{"formula": "Pt2Ga2Sn", "sg": "P-3m1", "xc": "HSE06", "computed band gap [eV]": 0.00}
{"formula": "C7H9NO2S", "sg": "P1", "case": "-0.75% biaxial strain in the (100) plane", "xc": "GLLB-SC", "computed band gap [eV]": 6.07}
{"formula": "Mg2SeS", "sg": "P-4m2", "xc": "PBEsol", "remark": "doubtful", "hole eff. mass (directional harmonic avg.) [m₀]": 0.597}
{"formula": "BaInAlF6", "sg": "P312", "xc": "PBEsol", "electron effective mass [m₀]": 0.93}
{"formula": "GdPtPO", "sg": "P4/nmm", "xc": "PBEsol", "density [g cm⁻³]": 10.34, "mean nearest-neighbor separation [Å]": 2.342, "unit-cell edge length a [Å]": 4.077, "c [Å]": 7.715, "mean distance d_avg of the 4 nearest atoms from the Gd site [Å]": 2.291}
{"formula": "TiCoAl2", "sg": "P4/mmm", "xc": "LDA", "density of electronic states g(E) within roughly 0.2 eV on either side of the Fermi level [states/eV per atom]": 0.760, "⟨v_F⟩ [10⁵ m/s]": 3.191}
{"formula": "Ba5Bi2OTe", "sg": "P4/mmm", "xc": "SCAN", "electron effective mass [m₀]": 0.22}
{"formula": "Pd2CuSn", "sg": "Fm-3m", "case": "on the lattice of Ni2CuSn", "xc": "PBEsol+SOC", "density of electronic states g(E) within roughly 0.2 eV on either side of the Fermi level [states/eV per atom]": 0.330, "⟨v_F⟩ [10⁵ m/s]": 10.12}
{"formula": "rhodium dinitride (RhN2)", "sg": "Pnnm", "case": "-0.8% uniaxial strain along [010]", "xc": "r2SCAN-L", "density of electronic states g(E) within roughly 0.2 eV on either side of the Fermi level [states/eV per atom]": 0.557}
{"formula": "ordered Cd0.2Hg0.6Mg0.2Te", "sg": "R3m", "xc": "HSE06", "unit-cell edge length a [Å]": 4.632, "c [Å]": 56.54, "density [g cm⁻³]": 6.525, "mean nearest-neighbor separation [Å]": 2.828, "shortest Hg nearest-neighbour distance [Å]": 2.837, "first-shell Hg bond distance (max.) [Å]": 2.847}
{"formula": "CaAuZn2Ga", "sg": "I4mm", "xc": "PET-OMat-S (machine-learned potential)", "K_0 [GPa]": 64}
{"formula": "1T-Lu2CCl2", "sg": "P-3m1", "xc": "r2SCAN+D3(BJ)", "single-crystal elastic constant C13 [GPa]": 13.95, "single-crystal elastic constant C33 [GPa]": 49.38, "single-crystal elastic constant C44 [GPa]": 7.30, "Poisson's ratio (Hill)": 0.272}
{"formula": "HfTiO4", "sg": "Cmmm", "xc": "HSE06", "computed E_g (direct) [eV]": 3.908, "shear modulus (VRH average) [GPa]": 119.9, "polycrystalline Young's modulus (Hill) [GPa]": 308.4, "Poisson's ratio (Hill)": 0.286, "isotropic aggregate V_P [km/s]": 7.509, "polycrystalline transverse sound velocity [km/s]": 4.112}
{"formula": "Mg2Sc2Pd3Pt9", "sg": "I4/mmm", "xc": "r2SCAN", "ΔH_f [eV/atom]": -0.83}
{"formula": "KTlCl4", "sg": "I41/a", "case": "+4.5% biaxial strain in the (100) plane", "xc": "evGW@r2SCAN", "computed band gap [eV]": 6.08}
{"formula": "Ag2AuSb4", "sg": "C2/m", "case": "+0.5% biaxial strain in the (001) plane", "xc": "TM", "density of electronic states g(E) within roughly 0.2 eV on either side of the Fermi level [states/eV per atom]": 0.511}